Calculated properties

## antifluorite Mg2Ge (Fm-3m)
r2SCAN with independent particles and G0W0's gap results
remark: on G0W0's gap
theoretical maximum solar cell efficiency for a film 500 nm thick: 5.8 %
optical absorption coefficient α at 1064 nm: 0.00 per μm